First-principles data

one H2 molecule on free-standing graphene with a divacancy was studied in transition-state theory on HSE06-D3(BJ) on r2SCAN+rVV10 geometries (remark: not checked against measurements; the molecule can also react with the sheet; rough, by a factor of ten or more; no tunnelling), where its log10 of the rate of crossing the barrier through the sheet in s⁻¹ (per opening, from the gas at 1 bar, 25 °C) equals -68.6 and its log10 of the rate of crossing the barrier through the sheet in s⁻¹ (per opening, from the gas at 1 bar, 400 °C) equals -26.9.